First-principles data

compound & case & method & remark & energy of the initial state relative to the neutral dangling bond alone, H2 in the gas and an electron at the conduction edge of Ge [eV] & energy of the transition state relative to the neutral dangling bond alone, H2 in the gas and an electron at the conduction edge of Ge [eV] & energy of the final state relative to the neutral dangling bond alone, H2 in the gas and an electron at the conduction edge of Ge [eV] \\
\hline
dangling bond on a germanium atom with two Ge and one O nearest neighbors, in the vicinity of the GeO2/Ge(001) interface & 0.9 Å into the Ge from interface 1, total charge -1, reaction: Ge-H + H in a bond of the channel → bare Ge + H2 & DFT-HSE06 & one path at one site in one model; the bonds that change differ from those named; not checked against measurements & 0.34 & 1.18 & 0.02 \\